According to PBE+D4, BaLiH3 (Pm-3m) has a ν_H of 0.102, a longitudinal sound velocity v_l (polycrystalline) of 4.899 km s⁻¹, a polycrystalline transverse sound velocity of 3.263 km s⁻¹ and an elastic-constant Debye temperature T_D of 458.6 K.

According to PET-OMAD-S (machine-learned potential), CdSnSiGeO7 (P1) (-2.4% uniaxial strain along [010]) has a strain energy per atom of 2.643 meV/atom and a uniaxial stress σ (positive in tension) of -2.792 GPa.

According to r²SCAN, InBN2 (R3m) (external pressure of 2.5 GPa) has a hole effective mass m_h* harmonically averaged over directions of 0.398 m_0.

According to LDA, AlInPAs (R3m) has a cell length a of 4.039 Å, a lattice constant c of 19.90 Å, a D_calc of 4.390 g/cc and an average nearest-neighbour interatomic distance of 2.450 Å.